Simulation summary

| formula | case | theory | remark | result |
|---|---|---|---|---|
| (101) surface of α-cristobalite SiO2 with a single-silanol density of 4.9 nm⁻² | O atom (in H5O3Si2; bonded to H and O; accepting an H bond from O, donating an H bond to O) of the adsorbed product of the step O-SiH2(SiH3)* + O3 → O-SiH(SiH3)(OOOH)* (earlier: Si3H8 binds at O-H and loses SiH3 as SiH4), coverage 0.61 per nm² | r2SCAN+rVV10 | the product may have lower forms | bond length O-H 0.99 Å; bond length O-O 1.41 Å; hydrogen-bond length from H to its acceptor (accepted from O) 1.95 Å; hydrogen-bond length from H to its acceptor (donated to O) 1.75 Å; height above the adsorbate-free surface's top heavy atom 1.1 Å |
| clean (1-102) face of Al2O3 in the alpha phase | O atom (bonded to H and C, and to Al of the surface; donating 2 H bonds to O) of intact adsorbed acetylacetone (enol), coverage 0.82 per nm² | r2SCAN+rVV10 | at best metastable, as a reacted form is lower | bond length O-H 1.00 Å; bond length O-C 1.36 Å; bond length O-Al (to the surface) 2.08 Å; shortest hydrogen-bond length from H to its acceptor (donated to O) 1.68 Å; height above the adsorbate-free surface's top heavy atom 1.6 Å |
| wurtzite ZnO(10-10) fluorinated to 11.9 F/nm² | O atom (bonded to H and C; donating an H bond to O) of intact adsorbed acetylacetone (enol), coverage 0.75 per nm² | r2SCAN+rVV10 | the surface is metastable, as it has a lower form; at best metastable, as a reacted form is lower; a bond of the surface opens | bond length O-H 1.01 Å; bond length O-C 1.32 Å; hydrogen-bond length from H to its acceptor (donated to O) 1.60 Å; height above the adsorbate-free surface's top heavy atom 0.4 Å |
| hydroxylated hexagonal La2O3(0001) surface at a coverage of 10.0 OH nm⁻² | O atom (in CH4AlO; bonded to H and Al, and to La of the surface; accepting 2 H bonds from O) of the adsorbed product of the step O-AlMe2* + H2O → O-AlMe(OH)* + CH4 (earlier: AlMe3 monomer binds at O-H and loses Me as CH4), coverage 0.83 per nm² | r2SCAN+rVV10 | one of several forms of this termination; the surface is metastable, as it has a lower form; the product may have lower forms | bond length O-H 0.96 Å; bond length O-Al 1.79 Å; bond length O-La (to the surface) 2.83 Å; shortest hydrogen-bond length from H to its acceptor (accepted from O) 2.04 Å; height above the adsorbate-free surface's top heavy atom 1.0 Å |